When Mn2Ge3O8 (C2/m) (start: HSE06) is calculated with spin-polarised G0W0 from HSE06, the separation between the conduction band edge and the lowest unoccupied d level in G₀W₀ starting from HSE06 is 2.79 eV.